First-principles data

crystal  case  theory  remark  in-plane stress along the cell's 5.17 Å edge (of the equally strained bulk crystal, positive if tensile) [GPa]  in-plane stress perpendicular to the cell's 5.17 Å edge (of the equally strained bulk crystal, positive if tensile) [GPa]  in-plane shear stress magnitude along the cell's 5.17 Å edge (of the equally strained bulk crystal) [GPa]  surface stress along the cell's 5.17 Å edge (positive if tensile) [N/m]  surface stress perpendicular to the cell's 5.17 Å edge (positive if tensile) [N/m]  magnitude of the shear surface stress along the cell's 5.17 Å edge [N/m]
free-standing HfO2 slab (parent phase: monoclinic P21/c, orientation: (110), cation layers: 8)  at -1.5% biaxial strain, bare  r2SCAN+rVV10  not checked against measurements  -4.04  -7.30  0.27  -3.25  1.37  0.42